{"compound": "C3H7PO2", "space_group": "P-1", "system": "at p = 1 GPa", "method": "rVV10", "cell volume per atom [Å³/atom]": 9.3}
{"compound": "LiO6Pb2Sc", "space_group": "R3", "method": "r2SCAN", "cell volume per atom [Å³/atom]": 12.6}